ωB97X-D3(BJ) gives the gas-phase reaction Si(OCH3)3(CH2CH2CH3) + cyclo[OSiH2OSiH2OSiH2] → Si(OCH3)2(CH2CH2CH3)(OSiH2OSiH2OSiH2OCH3) (second reactant: a molecular model of a siloxane ring of three Si; surface modeled: silica) an entropy of reaction at 298 K and 1 bar of -169.1 J/(mol K) and a zero-point energy correction to the reaction enthalpy of 4.1 kJ mol⁻¹.

ωB97X-D3(BJ) predicts that the gas-phase reaction Mo(CO)5 + B(OH)(OSiH3)2 → MoH(OB(OSiH3)2)(CO)5 (second reactant: a molecular model of boron's hydroxyl; surface modeled: silica) (remark: the product's new H bridges the metal and a ligand's carbon) has an entropy of reaction at 298 K and 1 bar of -175.1 J/(mol K) and a zero-point energy correction to the reaction enthalpy of -6.0 kJ mol⁻¹.

ωB97X-D3(BJ) predicts that the gas-phase reaction MoO2Br2 + SiF(OH)(OSiH3)2 → MoO(OSiF(OSiH3)2)(OH)Br2 (second reactant: a molecular model of a silanol beside a fluoride; surface modeled: silica) has an entropy of reaction at 298 K and 1 bar of -221.9 J/(mol K) and a zero-point energy correction to the reaction enthalpy of 7.1 kJ mol⁻¹.

ωB97X-D3(BJ) gives the gas-phase formation of RhH(acac)(NH2)(CO) from Rh(acac)(CO) and NH3 via oxidative addition (acac: acetylacetonate) (remark: a species has a lower, rearranged form) an entropy of reaction at 298 K and 1 bar of -150.8 J/(mol K) and a zero-point energy correction to the reaction enthalpy of 1.8 kJ mol⁻¹.

ωB97X-D3(BJ) gives the gas-phase protolysis Mo(CH2CHCH2)Cp(CO)2 + HI → MoCpI(CO)2 + CH3CHCH2 an entropy of reaction at 298 K and 1 bar of 54.1 J/(mol K) and a zero-point energy correction to the reaction enthalpy of 6.8 kJ mol⁻¹.

ωB97X-D3(BJ) predicts that the gas-phase protolysis Ru(EtCp)(dmpd) + CH3OH → Ru(CH3O)(EtCp) + Hdmpd (Hdmpd: 2,4-dimethyl-1,3-pentadiene, dmpd: 2,4-dimethylpentadienyl) has an entropy of reaction at 298 K and 1 bar of 67.2 J/(mol K) and a zero-point energy correction to the reaction enthalpy of -5.3 kJ mol⁻¹.

ωB97X-D3(BJ) gives the abstraction AlH(CH3)2(g) + O(g) → Al(CH3)2(g) + OH(g) an entropy of reaction at 298 K and 1 bar of 16.5 J/(mol K) and a zero-point energy correction to the reaction enthalpy of 3.0 kJ mol⁻¹.

ωB97X-D3(BJ) gives the gas-phase ligand exchange Ir(C2H4)2Cp + AlCl3 → Ir(C2H4)2Cl + AlCpCl2 an entropy of reaction at 298 K and 1 bar of 31.7 J/(mol K) and a zero-point energy correction to the reaction enthalpy of -2.1 kJ mol⁻¹.

ωB97X-D3(BJ) predicts that the gas-phase reaction Hf(CH3)2Cp2 + cyclo[NHSiH2NHSiH2] → Hf(NHSiH2NHSiH2CH3)(CH3)Cp2 (second reactant: a molecular model of a silazane ring of two Si; surface modeled: silicon nitride) (remark: a structure keeps a stray imaginary mode) has an entropy of reaction at 298 K and 1 bar of -175.4 J/(mol K) and a zero-point energy correction to the reaction enthalpy of 9.9 kJ mol⁻¹.

ωB97X-D3(BJ) (ωB97X-V for some structures) predicts that the gas-phase reaction Ru(C6H6) + Si(OH)3(Si(OH)3) → Ru(Si(OH)3)2(C6H6) (second reactant: a molecular model of an oxygen vacancy, which is an Si-Si bond; surface modeled: silica) (remark: the new group bends back onto the metal, which a surface may not allow) has an entropy of reaction at 298 K and 1 bar of -214.1 J/(mol K) and a zero-point energy correction to the reaction enthalpy of 15.5 kJ mol⁻¹.

ωB97X-D3(BJ) predicts that the gas-phase reaction Si(CH3)3(N(CH3)2) + cyclo[OSiH2OSiH2] → Si(CH3)3(OSiH2OSiH2N(CH3)2) (second reactant: a molecular model of a siloxane ring of two Si; surface modeled: silica) has an entropy of reaction at 298 K and 1 bar of -148.8 J/(mol K) and a zero-point energy correction to the reaction enthalpy of 5.7 kJ mol⁻¹.

ωB97X-D3(BJ) predicts that the ligand-exchange pathway from SiHCl3 + SiH2Cl2 to SiCl4 + SiH3Cl in the gas phase has an entropy of reaction at 298 K and 1 bar of -19.0 J/(mol K) and a zero-point energy correction to the reaction enthalpy of -3.0 kJ mol⁻¹.